DFT results

| formula | case | method | remark | result |
|---|---|---|---|---|
| Zn at the Σ5 (210)[001] symmetric tilt grain boundary in bcc Mo | one solute atom per 0.89 nm² | DFT (r2SCAN) | not checked against measurements | energy change on moving the solute from a substitutional site in bulk Mo to its most stable site on either fracture surface -1.86 eV |
| interfacial Cl at coincident Mo(110)/TiN(001) | area per solute 0.84 nm², supercell with 12:10 surface cells, rotation angle 26.2°, in-plane strains in TiN of -1.9% and -4.1% | DFT (r2SCAN) | not checked against measurements; an idealized interface, with no sites tried inside the TiN; the fracture surfaces are metastable | E_seg,FS (solute, bulk Mo substitutional site to TiN fracture surface, negative if bound) -5.94 eV |